Simulation summary

Calculations on SrTa2O6 in P-31m, trigonal with r2SCAN shifted to the HSE06 gap yield a refractive index perpendicular to the c axis at 589 nm of 2.00 and a refractive index along the c axis at 589 nm of 1.89.
Calculations on BaSbF6 in C2/m with r2SCAN shifted to the HSE06 gap yield an index of refraction for b-polarized light (589 nm) of 1.09, a 589 nm refractive index for polarization 4° off the c-axis of 1.09 and a n(589 nm) nearly ⊥ bc of 1.10.